DFT results

Q: What does binary-encounter-Bethe (BEB) theory on Hartree-Fock orbitals with an ωB97M-V threshold give for gaseous GeCl3(NH2) (name: aminotrichlorogermane) (remark: not checked against measurements)?
A: The peak total electron-impact ionization cross section is 14.0 Å² and the electron energy at the peak of the ionization cross section is 72 eV.

Task: estimate the ωB97M-V/C-PCM//B3LYP-D4 result for the aqueous cleavage of the Si-Si bond of SiH2(OH)-SiH(SiH3)2 (a cluster model of silicon) by OH⁻ (3 further explicit waters, etchant at 1 mol/L, direct path with no adduct) (remark: this method missed its lab check).
Answer: Gibbs energy barrier at 25 °C (largest rise from the reactants or any minimum reached first) 68.3 kJ/mol and log10 of the Eyring rate per bond in s⁻¹ (25 °C, 1 mol/L of etchant) 0.8

Task: estimate the HSE06 result for the complex formed by a hafnium vacancy defect and interstitial hydrogen in HfSiO4 (hafnium silicate) (space group I41/amd) (charge 0, spin 1/2, about C1 symmetry, nucleus: O with 1 Si at 1.61 Å and 2 Hf at 2.13 to 2.27 Å, 2.73 Å from the atom with the most spin) (remark: this charge is never the stable one).
Answer: isotropic ¹⁷O hyperfine coupling a -1.75 MHz, axial ¹⁷O hyperfine coupling b (A∥ = a + 2b) -4.98 MHz, net spin on the atom (in its Voronoi cell) 0.025 electrons and net p spin on the atom (in its PAW sphere) 0.023 electrons

Task: estimate the ωB97M(2) with measured sublimation enthalpies and rev-vdW-DF2's formation energy of the solid result for the reaction 3 Rh(CH2CHCH2)3(g) + 8 SiH3Cl(g) → Rh3Si4(s) + 9 CH3CHCH2(g) + 4 SiCl2(g) + 15/2 H2(g) (remark: the same calculation in ωB97M-V missed its lab check).
Answer: reaction enthalpy at 298 K -5.05 eV